DFT-r2SCAN gives RbEu2F7 [Cmmm] an average Bader volume of Rb of 28.4 Å^3, an average Bader volume of Eu of 14.7 Å^3 and an average Bader volume of F of 17.0 Å^3.
r2SCAN+rVV10 predicts that Tl₂ZrI₅Cl [I4mm] has an average Bader volume of Tl of 35.7 Å^3, an average Bader volume of Zr of 13.5 Å^3, an average Bader volume of I of 45.2 Å^3 and an average Bader volume of Cl of 33.5 Å^3.
DFT-r2SCAN predicts that Ag5Al4 [I4/mmm] has an Im ε_inter at ħω = 3 eV of 11 and an Im ε_inter at ħω = 5 eV of 3.2.
r2SCAN+U gives WP₄O₁₂ [C2/c] an electron effective mass along a of 6.5 m_0 and an effective mass of electrons along the crystallographic b axis of 26 m_0.
r2SCAN+rVV10 predicts that C₅H₈O₃S [P1̄] has an average C Bader charge of 0.13 e, an average H Bader charge of 0.09 e, an average O Bader charge of -1.32 e and an average S Bader charge of 2.58 e.
DFT-HSE06 gives AgIr₂O₆ [P3̄1m] a theoretical band gap of 0.00 eV.
DFT-r2SCAN gives lithium zinc orthophosphate [R3] an average Bader volume of Li of 3.0 Å^3, an average Bader volume of Zn of 10.7 Å^3, an average Bader volume of P of 2.8 Å^3 and an average Bader volume of O of 15.8 Å^3.
DFT-r2SCAN predicts that Sr₆Y₂Ga₄O₁₅ [C2] has a bulk modulus under hydrostatic loading of 92.8 GPa.
DFT-r2SCAN gives Sc6Pt5Ag [Immm] a Drude plasma energy ħΩ_p of 5.36 eV, an RMS Fermi velocity of 5.63 ×10⁵ m/s, a resistivity–mean free path product (ρλ) of 10.2 ×10⁻¹⁶ Ω m², a min. plasma freq. of 4.86 eV, a maximum Drude plasma frequency of 5.62 eV and a resistivity × MFP along the best axis of 9.19 ×10⁻¹⁶ Ω m².
DFT-r2SCAN gives MgTiCo₂ [Fm3̄m] a 3d orbital population per Ti atom (occupied states) of 3.1, a normalized first moment of the occupied Ti 3d projected density of states about E_F of -1.77 eV, a 3d orbital population per Co atom (occupied states) of 8.0 and a normalized first moment of the occupied Co 3d projected density of states about E_F of -1.72 eV.
r2SCAN+U gives Na₄Ni(P₂O₇)F₂ [Imma] a volume of 12.8 Å3/atom.
DFT-r2SCAN predicts that Ta₂Ni₃Se₈ [Pbam] has an electron effective mass for density of states calculations of 0.82 m_0, an electron effective density of states (Nc) at 300 K of 1.9e+19 cm^-3, a CB1–CB2 separation of 0.10 eV, an effective mass (holes) of 2.1 m_0, a valence-band density-of-states effective mass of 4.2 m_0 and a hole effective density of states (Nv) at 300 K of 2.1e+20 cm^-3.
r2SCAN+rVV10 gives CuHg2AlTe4 [Pmn21] a first-order pressure coefficient of the electronic gap of 71.0 meV/GPa, a theoretical band-gap deformation potential dE_g/d ln V of -3.50 eV, a theoretical dE_g^dir/d ln V of -3.50 eV and a bulk modulus under hydrostatic loading of 49.3 GPa.
DFT-r2SCAN predicts that Ag₃In [C2/m] has a PDOS(E_F) of silver 4d orbitals per eV per atom of Ag of 0.041, a PDOS(E_F) of indium 5s orbitals per eV per atom of In of 0.10 and a PDOS(E_F) of indium 5p orbitals per eV per atom of In of 0.43.
r2SCAN+rVV10 predicts that Ce₂CI₂ [R3̄m] has a first-neighbor distance r(Ce–C) of 2.68 angstrom and a first-neighbor distance r(Ce–I) of 3.22 angstrom.
DFT-r2SCAN predicts that ScNb3C4 [Cmmm] has an average Sc Bader charge of 1.71 e, an average Nb Bader charge of 1.88 e and an average C Bader charge of -1.84 e.
r2SCAN+rVV10 gives NaAcSiSe₄ [P2₁/m] a 6d orbital population per Ac atom (occupied states) of 1.8, a 5f orbital population per Ac atom (occupied states) of 0.4, a VBM-referenced center of mass of the occupied Ac 5f partial DOS of -1.90 eV, a 3p orbital population per Si atom (occupied states) of 2.3, a 4p orbital population per Se atom (occupied states) of 4.6 and a VBM-referenced center of mass of the occupied Se 4p partial DOS of -1.91 eV.
DFT-r2SCAN predicts that 237Np Mössbauer spectroscopy of TlFeNpO₆ [P3̄1c] has an isomer shift at Np nuclei (NpAl₂ standard) of -61 mm/s.
r2SCAN+U gives EuFe₂Si₂ [I4/mmm] a site-averaged Eu spin moment (incl. induced contributions) of 7.12 Bohr magnetons and a site-averaged Fe spin moment (incl. induced contributions) of 2.31 Bohr magnetons.
DFT-r2SCAN gives Ru₃GaGe₂ [P4/mmm] a D(E_F) of 0.26 per eV per atom.
r2SCAN+rVV10 predicts that RbBi2 [Fd-3m] has a D(E_F) of 0.40 per eV per atom.
DFT-r2SCAN predicts that BaCaAmSbO₆ [C2/c] has a size of the Ca NMR quadrupolar coupling C_Q of 4.43 MHz, a highest NQR transition frequency for Ca of 0.940 MHz, an antimony electric field gradient (V_zz) of -2.41 ×10²¹ V/m², a quadrupole asymmetry parameter for antimony of 0.29, a size of the Sb NMR quadrupolar coupling C_Q of 31.7 MHz and a highest NQR transition frequency for Sb of 9.35 MHz.
r2SCAN+rVV10 shifted to the HSE06 gap predicts that Cs₂AgAlAs₂ [Ibam] has a theoretical absorption edge offset above E_g of 0.41 eV, a photon energy at which the direct absorption coefficient reaches 10 μm⁻¹ of 2.49 eV, an α_direct at λ = 589 nm of 1.5 per μm and a η_max of an ideal 0.5 μm thick solar cell (direct transitions only) of 17.9 %.
DFT-r2SCAN gives LaMgAg₂Al₂ [P3̄m1] a 5d orbital population per La atom (occupied states) of 2.2, a normalized first moment of the occupied La 5d projected density of states about E_F of -1.59 eV, a 4f orbital population per La atom (occupied states) of 0.1, a normalized first moment of the occupied La 4f projected density of states about E_F of -1.41 eV, a 4d orbital population per Ag atom (occupied states) of 9.7 and a normalized first moment of the occupied Ag 4d projected density of states about E_F of -5.46 eV.